Simulation summary

compound & case & method & result \\
\hline
second intermediate in the aqueous cleavage of the Si-N bond of Si(NH2)(OH)2-NHSiH3 (a cluster model of silicon nitride) by OH⁻ with N(CH3)4⁺ & 3 further explicit waters, etchant at 1 mol/L, its parts already together, associative path; at this point: adduct & B3LYP-D4/C-PCM & Si-N distance (bond to the leaving group) 1.748 Å \\
the second intermediate in the aqueous cleavage of the Si-N bond of Si(NH2)F2-NHSiH3 (a cluster model of silicon nitride) by OH⁻ with N(CH3)4⁺ & 3 further explicit waters, etchant at 1 mol/L, its parts already together, associative path; at this point: adduct & B3LYP-D4/C-PCM & Si-N distance (bond to the leaving group) 2.046 Å; Si-O distance (new bond) 1.643 Å; angle between the new bond and the bond to the leaving group 89 degrees \\